compound, case, method, net unpaired spin inside the atomic Voronoi polyhedron [electrons]
monoclinic HfO2, "S on the O site adjacent to Nb on the Hf site, charge -1, spin 1, on the O site with 3 Hf at a mean 2.08 Å, about C1 symmetry, nucleus: O with 2 Hf at 2.02 to 2.05 Å and 1 Nb at 2.16 Å, 2.16 Å from the atom with the most spin", r2SCAN on HSE06 geometries, 0.058